First-principles data

hydroxylated α-cristobalite SiO₂(101) (single silanols, 4.9 OH/nm²), band of the rock of CH3 bonded to C (the 2nd highest in wavenumber of 5 such; 2 modes per cell) at the reacting site after the step O-HfCl3* + tBuOH → O-HfCl2(OtBu)* + HCl (earlier: HfCl4 binds at O-H and loses Cl as HCl), 1.6 nm² surface cell
functional: rev-vdW-DF2
remark: not checked against measurements; the product may have lower forms
infrared intensity (per cell, field normal to the surface): 18 km/mol

ZrSSe (S-Zr-Se from the bottom) on SnS₂ bilayer in AbC AbC stacking, stacking listed bottom to top, anions in uppercase, layers strained to a common in-plane lattice constant
functional: optB86b-vdW
remark: not checked against measurements
valence band maximum relative to the vacuum above: -5.928 eV
conduction band minimum relative to the vacuum above: -5.498 eV

a-InZnO (In:Zn = 1:2), Zn atom (neighbours O at 1.88, 1.92, 2.03 and 2.06 Å; nearest metal Zn at 2.82 Å; 2.57 Å from the defect) at interstitial H (charge +1; as a hydroxyl; nearest metals Zn at 2.3 Å, Zn at 2.4 Å, In at 2.5 Å, Zn at 2.5 Å and Zn at 2.6 Å)
functional: LAK on r2SCAN geometries
remark: such values missed their lab check; a learned potential made the glass
quadrupole coupling C_Q of ⁶⁷Zn: -28.2 MHz
field-gradient asymmetry η: 0.28

a-In₂O₃, O atom (neighbours In at 2.07 Å (which has 5 O), In at 2.12 Å (5 O), In at 2.17 Å (6 O), In at 2.29 Å (5 O); 2.72 Å from the defect) at interstitial H (charge -1; as H on metal; nearest metals In at 1.7 Å, In at 3.1 Å, In at 3.1 Å, In at 3.2 Å and In at 3.5 Å)
functional: LAK ΔSCF on r2SCAN geometries
remark: not checked against measurements; a learned potential made the glass; usually not the lowest form at this charge; includes a lasting rearrangement of the glass; without the cell's charged background, about 0.2 eV higher per unit of positive charge
core-level O 1s binding-energy shift (relative to its element's mean in the defect-free film): -0.37 eV